Simulation summary

Within optB88-vdW, the (010) surface of Li5NBr2 in Immm (9.0 Å film) is found to have an ionization energy of 3.20 eV.